DFT results

According to r2SCAN, 4H-SiC:Al ([Al] = 10^19.5 cm⁻³, growth temperature 1970 °C, anion share 1) has a log10 of the p-type carrier density in 1/cm³ of 18.75, a log₁₀(compensating charge density/cm⁻³) of 13.85, a log₁₀ solid solubility (cm⁻³) of 20.44 and a dopant chemical potential relative to saturation of -0.864 eV.

At the HSE06 defect energies with mass action level, WS<sub>2</sub> (dopant: Nb, doping density: 10^20.6/cm³, growth: 1100 °C at anion share 1) shows a log10 of the p-type carrier density in 1/cm³ of 20.60 and a dopant chemical potential relative to saturation of 0.0693 eV.